Calculated properties

Compound & Space group & Functional & Enthalpy of formation [eV per atom] \\
\hline
Hf3S4Se2 & P-3m1 & PBE+D3(BJ) & -1.57 \\